With rev-vdW-DF2//r2SCAN+rVV10, we obtain for the reaction Al-O-H* + SiMe3(NMe2) → Al-O-SiMe3* + HNMe2 (next cycle's ligand exchange; following O-H* + AlMe3 → O-AlMe2* + CH4 and then O-AlMe2* + H2O → O-AlMe(OH)* + CH4 and then O-AlMe(OH)* + H2O → O-Al(OH)2* + CH4; the grafted Al is bonded to one O and one OH of the surface) on (101)-oriented alpha-cristobalite SiO<sub>2</sub> with a silanol number of 4.9 OH/nm2 (all single silanols) (slab area 1.63 nm² per cell) (remark: not checked against measurements; includes a rearrangement of the surface; the starting surface has a lower form) an energy change on reactant adsorption (adsorbed minus separated) of -1.15 eV.
With RPBE//r2SCAN+rVV10, we obtain for the etch step H2O2(g) → H2O (near the surface, with no covalent bond to it) + O (on the site's neighbour Si and a further Si), with the surface's Si-Si parted (the first reaction of H2O2 near the C-Si back bond of (*Si)2(*SiH)CH; C in place of the reacting Si atom) on (2×1)-reconstructed Si(100) surface with each dimer atom capped by a single H (supercell cross-section 1.18 nm²) (remark: not checked against measurements) an energy change on adsorption of the intact reactant (negative if bound) of 0.08 eV and an E(product) − E(separated reactants) of -4.60 eV.
With r2SCAN+rVV10, we obtain for the reaction O-H* + WF6 → O-WF5* + HF (first ligand exchange) on hydroxylated Al<sub>2</sub>O<sub>3</sub>(0001) of the α phase, with 5.1 terminal and 5.1 bridging OH groups per nm² (slab area 1.37 nm² per cell) (remark: not checked against measurements) an energy change on reactant adsorption (adsorbed minus separated) of -1.06 eV, an overall reaction energy ΔE (isolated reactants → isolated products) of -0.66 eV, a ΔE<sub>rxn</sub> from separated reactants to products still adsorbed on the surface of -1.71 eV and a desorption energy of the gas-phase product of 1.05 eV.
Calculations on the reaction PH2C(CH3)3(g) → PHC(CH3)3* + H* (dissociative adsorption; PHC(CH3)3 goes to the As atom and H to the Ga atom) at two top atoms that face each other across a trough (bare Ga and bare As) on clean GaAs(110) (1.35 nm² cell) with r2SCAN+rVV10 (remark: not checked against measurements) yield an energy of adsorption before reaction, with negative values for bound states of -1.22 eV and an energy of the product relative to the separated reactants of -0.27 eV.
Calculations on the ligand transfer O* + GeF4 → O-GeF3* + F*, which hands F to a top Mg atom (originally bonded to 5 O) on MgO (100) surface, no adsorbates (1.41 nm^2 surface supercell) with rev-vdW-DF2//r2SCAN+rVV10 (remark: not checked against measurements) yield an energy of adsorption before the reaction step (negative if bound) of -2.02 eV and an E(product) − E(separated reactants) of -0.05 eV.
Calculations on the reaction InCH3(g) + NH2* → NH(InH(CH3))* (insertion in a surface bond) at a surface Al atom on otherwise H-terminated AlN(0001) (0.75 ML H coverage, H on an adjacent Al, 1.00 nm² surface cell) with r2SCAN+rVV10 (remark: not checked against measurements; the surface rearranged as it relaxed) yield an energy of adsorption before reaction, with negative values for bound states of -2.56 eV and an energy of the product relative to the separated reactants of -1.53 eV.
With rev-vdW-DF2//r2SCAN+rVV10, we obtain for the reaction GeH3SiH3(g) + H* → GeH3* + SiH4(g) (exchange with a surface group; the molecule's Ge atom gives one of its own H atoms to the leaving group, and takes the surface's) at a surface Ge atom on Ge(001) surface with a 2×1 surface unit cell and H termination (periodic surface cell, 2.56 nm²) (remark: not checked against measurements) an energy of adsorption before reaction, with negative values for bound states of -0.33 eV, a reaction energy ΔE, separated reactants → separated products of -0.43 eV, a reaction energy to the adsorbed product state, referenced to the separated reactants, before desorption of -0.63 eV and a desorption energy of the gaseous product of 0.21 eV.
With HSE06-D3(BJ)//r2SCAN+rVV10, we obtain for the etch step F(g) → F (on its neighbour Si), with the surface's C-Si parted (the first reaction of F• near the C-Si back bond of (*Si)3CF) on 4H-SiC(000-1), with one F on each top C atom (0.98 nm² cell) (remark: not checked against measurements; on the hexagonally stacked one of this polytype's two terraces) an energy of adsorption before the reaction step (negative if bound) of -0.03 eV.
Calculations on the reaction N-H* + Mg(EtCp)2 → N-Mg(EtCp)* + EtCpH (first ligand exchange) on β-Si3N4(0001) with 6.0 NH2 and 6.0 NH per nm² (1.50 nm² cell) with r2SCAN+rVV10 (remark: not checked against measurements; a ligand has slipped in that state) yield an energy change on reactant adsorption (adsorbed minus separated) of -0.82 eV.
Calculations on the etch step (*Ge)2(*SiH)Ge• + COF2(g) → (*Ge)2(*SiH)GeF + COF(g) (the dangling bond taking F from COF2) on (2×1)-reconstructed Si<sub>0.5</sub>Ge<sub>0.5</sub>(100) surface with each dimer atom terminated by one hydrogen atom (supercell cross-section 1.22 nm²) with rev-vdW-DF2//r2SCAN+rVV10 (remark: not checked against measurements; one random arrangement of the alloy) yield an energy change on adsorption of the intact reactant (negative if bound) of -0.20 eV, an overall reaction energy (isolated reactants to isolated products) of 0.48 eV, an E(adsorbed products) − E(separated reactants) of 0.23 eV and a desorption energy of the gas-phase product of 0.25 eV.
With RPBE//r2SCAN+rVV10, we obtain for the reaction H2(g) + C2H5* → H* + C2H6(g) (exchange with a surface group; the molecule's H atom bonds to the surface group's C atom, and the rest of the molecule stays on the surface) at a surface In atom on otherwise uncovered (10-10) surface of InN (next to an H-covered N atom, in-plane cell area 1.61 nm²) (remark: not checked against measurements) an energy of adsorption before reaction, with negative values for bound states of 0.04 eV, a reaction energy ΔE, separated reactants → separated products of -0.22 eV, a reaction energy to the adsorbed product state, referenced to the separated reactants, before desorption of -0.07 eV and a desorption energy of the gaseous product of -0.15 eV.
With rev-vdW-DF2//r2SCAN+rVV10, we obtain for the reaction O-InEt2* + H2O → O-InEt(OH)* + C2H6 (co-reactant's ligand exchange; following O-H* + InEt3 → O-InEt2* + C2H6; the grafted In is bonded to one O and one OH of the surface) on hydroxylated wurtzite ZnO(0001), with 5.6 bridging OH per nm² (1.08 nm² cell) (remark: not checked against measurements; the polar slab has an unscreened field) an energy of adsorption before reaction, with negative values for bound states of -1.30 eV, a reaction energy ΔE, separated reactants → separated products of -1.03 eV, a reaction energy ΔE, separated reactants → separated products, at the most favorable site found of -1.08 eV, a reaction energy to the adsorbed product state, referenced to the separated reactants, before desorption of -1.30 eV and a desorption energy of the gaseous product of 0.27 eV.
Calculations on the etch step (*C)2(*CH)CH + I(g) → (*C)2(*CH)C• + HI(g) (I• taking H) on diamond(100)(2×1) with each dimer atom capped by one H (1.01 nm^2 surface supercell) with rev-vdW-DF2//r2SCAN+rVV10 (remark: not checked against measurements; the gas has taken charge in one state, which semilocal DFT tends to put too low; without the halogen atom's spin-orbit coupling) yield an energy of adsorption before the reaction step (negative if bound) of -0.62 eV.
With HSE06-D3(BJ)//r2SCAN+rVV10, we obtain for the reaction O-H* + ZnEt2 → O-ZnEt* + C2H6 (first ligand exchange) on a-HfO<sub>2</sub> with 6.7 OH/nm² (periodic surface cell, 1.19 nm²) (remark: not checked against measurements; one patch of a glass that a learned potential made) an energy of adsorption before reaction, with negative values for bound states of -1.16 eV, a reaction energy ΔE, separated reactants → separated products of -1.97 eV, a reaction energy ΔE, separated reactants → separated products, at the most favorable site found of -2.07 eV, a reaction energy to the adsorbed product state, referenced to the separated reactants, before desorption of -2.28 eV and a desorption energy of the gaseous product of 0.31 eV.
With ωB97M-V//r2SCAN+rVV10, we obtain for the reaction O-H* + Ti(NMe2)4 → O-Ti(NMe2)3* + HNMe2 (first ligand exchange) on hydroxylated β-Ga2O3(010), with 5.8 terminal OH and 5.8 bridging OH per nm² (1.37 nm² cell) (remark: not checked against measurements) an energy of adsorption before reaction, with negative values for bound states of -1.11 eV, a reaction energy ΔE, separated reactants → separated products of -1.42 eV, a reaction energy ΔE, separated reactants → separated products, at the most favorable site found of -1.71 eV, a reaction energy to the adsorbed product state, referenced to the separated reactants, before desorption of -1.81 eV and a desorption energy of the gaseous product of 0.40 eV.
With RPBE//r2SCAN+rVV10, we obtain for the etch step *SnCl2 + HCl(g) → *SnCl2-Cl + H (on 1 O) (HCl splitting its H-Cl bond; once the site has reacted with 2 HCl) on bare (110)-oriented rutile SnO<sub>2</sub> surface (supercell cross-section 1.29 nm²) (remark: not checked against measurements; sensitive to the slab's thickness) an energy change on adsorption of the intact reactant (negative if bound) of -0.16 eV.
Calculations on the reaction MoCl5 → MoCl4* + Cl* (dissociative adsorption) on bare Cu(100) surface (periodic surface cell, 1.01 nm²) with RPBE//r2SCAN+rVV10 (remark: not checked against measurements) yield an energy of adsorption before reaction, with negative values for bound states of -1.50 eV and an energy of the product relative to the separated reactants of -1.61 eV.
Calculations on the ligand transfer O* + WOF4 → O-WOF3* + F*, which hands F to a top Mo atom (originally bonded to 6 O) on MoO<sub>3</sub>(010) (α phase, bare surface) (1.29 nm^2 surface supercell) with rev-vdW-DF2//r2SCAN+rVV10 (remark: not checked against measurements; the slab may be too thin) yield an energy of adsorption before the reaction step (negative if bound) of -0.46 eV, an E(product) − E(separated reactants) of 0.43 eV and a best-site reaction energy, ΔE<sub>r</sub>, with the separated reactants as the zero of energy of 0.23 eV.
Calculations on the ligand transfer F* + Hhfac → hfac* + HF, which hands hfac to a top Al atom (originally bonded to 4 F and 2 O) on amorphous AlOF (1.39 nm^2 surface supercell) with rev-vdW-DF2//r2SCAN+rVV10 (remark: not checked against measurements; one site of one small amorphous model; the starting site has a lower form) yield an energy of adsorption before the reaction step (negative if bound) of -1.20 eV and an overall reaction energy, separated reactants to separated products of 0.23 eV.
With RPBE//r2SCAN+rVV10, we obtain for the etch step CH3Cl(g) → CH3 (on 1 O) + Cl (on 2 Zr) (CH3Cl breaking its C-Cl bond) on bare monoclinic ZrO2(001) (1.07 nm² cell) (remark: not checked against measurements; the surface is metastable, as it has a lower form) an energy of adsorption before the reaction step (negative if bound) of -0.05 eV and an E(product) − E(separated reactants) of -0.83 eV.
With rev-vdW-DF2//r2SCAN+rVV10, we obtain for the reaction SiCl4 → SiCl3* + Cl* (dissociative adsorption) on bare Rh(111) surface (periodic surface cell, 0.99 nm²) (remark: not checked against measurements; its electronic state is in doubt; r2SCAN+rVV10's magnetism here may be an artefact) an energy of adsorption before reaction, with negative values for bound states of -0.51 eV, an energy of the product relative to the separated reactants of -2.24 eV and an E(product, best site found) − E(separated reactants) of -2.35 eV.
Calculations on the reaction Cl(g) + H* → HCl(g) (abstraction by a radical) at a surface Ge atom on H-covered Ge(001)-2×1 (2.56 nm² cell) with r2SCAN+rVV10 (remark: not checked against measurements; an electron probably moves on adsorption; other bonds change too; the surface has already gained unpaired spins) yield an energy of adsorption before reaction, with negative values for bound states of -1.83 eV.
Calculations on the etch step *TiCl2 + HCl(g) → *TiCl2-Cl + H (on 1 O), where Cl is shared with Ti (HCl splitting its H-Cl bond) on chlorinated rutile TiO2(110), with 2.6 terminal Cl and 2.6 bridging Cl per nm² (at a site where one Ti atom starts bonded to O at 1.83, O at 1.84, O at 1.96, O at 2.01, Cl at 2.47, Cl at 2.50 Å, 1.15 nm² cell) with HSE06-D3(BJ)//r2SCAN+rVV10 (remark: not checked against measurements; includes the strain of a crowded layer; sensitive to the slab's thickness) yield an energy of adsorption before the reaction step (negative if bound) of -0.69 eV.
Calculations on the reaction O-ZnMe* + H2O → O-Zn(OH)* + CH4 (co-reactant's ligand exchange; following O-H* + ZnMe2 → O-ZnMe* + CH4; the grafted Zn is bonded to two O of the surface) on a-InGaZnO<sub>4</sub> (6.9 OH/nm²) (slab area 1.16 nm² per cell) with HSE06-D3(BJ)//r2SCAN+rVV10 (remark: not checked against measurements; one patch of a glass that a learned potential made) yield an energy change on reactant adsorption (adsorbed minus separated) of -0.89 eV, an overall reaction energy ΔE (isolated reactants → isolated products) of -0.08 eV, a ΔE<sub>rxn</sub> (separated reactants → separated products, best site found) of -0.89 eV, a ΔE<sub>rxn</sub> from separated reactants to products still adsorbed on the surface of -0.36 eV and a desorption energy of the gas-phase product of 0.28 eV.
Calculations on the reaction GaCl3(g) → GaCl2* + Cl* (dissociative adsorption; GaCl2 goes to the Ga atom and Cl to the N atom) at two top atoms that face each other across a trough (bare Ga and bare N) on unpassivated clean GaN(10-10) surface (periodic surface cell, 1.32 nm²) with ωB97M-V//r2SCAN+rVV10 (remark: not checked against measurements) yield an energy of adsorption before reaction, with negative values for bound states of -3.32 eV.
With RPBE//r2SCAN+rVV10, we obtain for the reaction SiH4 → SiH3* + H* (dissociative adsorption) on bare Al(111) surface (periodic surface cell, 1.10 nm²) (remark: not checked against measurements) an energy of adsorption before reaction, with negative values for bound states of 0.08 eV and an energy of the product relative to the separated reactants of 0.57 eV.
With HSE06-D3(BJ)//r2SCAN+rVV10, we obtain for the ligand transfer Cl* + Zn(CH3)2 → CH3* + ZnCl(CH3), which hands CH3 to a top Mg atom (originally bonded to 5 Cl) on (10-14)-oriented MgCl<sub>2</sub> surface (1.56 nm^2 surface supercell) (remark: not checked against measurements) an energy of adsorption before the reaction step (negative if bound) of -0.61 eV and an overall reaction energy, separated reactants to separated products of 1.09 eV.
Calculations on the reaction Zn(CH3)2(g) → ZnCH3* + CH3* (dissociative adsorption; ZnCH3 goes to the As atom and CH3 to the In atom) at two bonded surface atoms (bare In and bare As) on clean InAs(110) (1.57 nm² cell) with r2SCAN+rVV10 (remark: not checked against measurements) yield an energy of adsorption before reaction, with negative values for bound states of -0.84 eV and an energy of the product relative to the separated reactants of -1.10 eV.